{"formula": "bare r-TiO2(110) (rutile phase)", "case": "Al atom (in C2H6Al; bonded to 2 C, and to 2 O of the surface) of the adsorbed product of the step AlMe3 → AlMe2* + Me*, adsorbed at a surface density of 0.87 × 10¹⁴ per cm²", "xc": "PBEsol ΔSCF on r2SCAN+rVV10 geometries", "remark": "not checked against measurements; the product may have lower forms", "binding-energy shift ΔEB of the Al 2p3/2 level relative to Al with 3 C neighbors in gaseous Me3Al [eV]": -0.94}